- trigonal Mo1 Se1 Te1 (P-3m1): HSE06+D3 net magnetic moment 0.0 μB per atom
- orthorhombic Au1 Hf48 Mg15 N16 (Fmm2): DFT-r2SCAN net magnetic moment 0.0 μB per atom
- monoclinic Mg16 Na1 O24 Sr7 (Cm): PBE0 (remark: the magnetic order is undecided) net magnetic moment 0.0 μB per atom
- orthorhombic Cd1 Ge1 Li2 O4 (Pmn21): DFT-r2SCAN net magnetic moment 0.0 μB per atom
- HfNb2C2 (R-3m): DFT-r2SCAN net magnetic moment 0.0 μB per atom
- Cu2ZnSiSeS3 (Cm): DFT-HSE06 net magnetic moment 0.0 μB per atom
- monoclinic Ce1 Hf1 O4 (C2/c): DFT-r2SCAN net magnetic moment 0.0 μB per atom
- L12 YPd3: DFT-PBEsol net magnetic moment 0.0 μB per atom
- orthorhombic Mn1 Zn5 Zr6 (Immm): DFT-r2SCAN net magnetic moment 0.0 μB per atom
- tetragonal Pt12 Ta1 Y3 (P4/mmm): DFT-r2SCAN net magnetic moment 0.0 μB per atom
- tetragonal Au3 Pd1 (I4/mmm): DFT-r2SCAN net magnetic moment 0.0 μB per atom
- Nb (Im-3m): DFT-PBEsol net magnetic moment 0.0 μB per atom
- orthorhombic O4 Pb1 Si1 Sr1 (P212121): DFT-r2SCAN net magnetic moment 0.0 μB per atom
- monoclinic As2 O1 Zr6 (C2/m): DFT-PBEsol net magnetic moment 0.0 μB per atom
- hexagonal Bi1 La3 Ni3 (P63/m): r²SCAN+rVV10 net magnetic moment 0.0 μB per atom
- antiperovskite Ni3CuN: DFT-r2SCAN net magnetic moment 0.2 μB per atom